Simulation summary

PtCd2 (space group Fm-3m, #225) | MACE-MPA-0 (machine-learned potential) | formation energy -0.2 eV/atom
calcite-type ScBO3 (space group R-3c), +2.4% shear strain between [0001] and [1-100] | DFT (PBEsol) | mean electronic relative permittivity 3.955 | long-wavelength refractive index (mean over directions) 1.989; vs measured: unstrained ScBO3 (calcite type, R-3c): refractive index 1.872 (in the basal plane)
Cu2NiO3 (space group P42/mmc), +1.2% uniaxial strain along [110] | DFT (PBE) | mean transverse strain -0.512 %
SiPCl (space group P1, #1) | PBE+D3(BJ) (remark: doubtful: it relaxed to a cell whose proportions differ from the given one's by over 8%) | hole mass (harmonic mean over directions) 0.359 m_e
KLaZr2O6 (space group P4/mmm, #123) | DFT (r2SCAN) | bulk modulus 169 GPa
Sc2GaAl3N6 (space group Cm, #8) | DFT (PBEsol) | mean electron effective mass 0.29 m_e
BaMnO3 (space group R3m, #160), (0001) biaxial strain, ε∥ = +4.5%, ε⊥ = 0 | DFT (r2SCAN) | calculated band gap 2.0 eV
Pt3Ni3Ge2Si (space group Pm), -3% biaxial strain in the (001) plane | DFT (PBEsol) | density of states within about 0.2 eV of the Fermi level 0.254 states/eV per atom | energy relative to the unstrained cell 17.75 meV/atom | mean in-plane stress, positive in tension -7.349 GPa
HfAu3 (space group R-3m, #166) | r²SCAN+rVV10 | density of states within about 0.4 eV of the Fermi level 0.586 states/eV per atom
AuCu (space group Pm-3m, #221) | MS2 (remark: doubtful) | mean Fermi velocity 10.28 10⁵ m/s
Zr3Ti2Si3 (space group P63/mcm) | DFT (PBEsol) | volume 17 Å³/atom
ordered Mg0.5Cd0.5SnO3 (space group R3, #146), pressure: 2.5 GPa | DFT (PBEsol) | volume 12 Å³/atom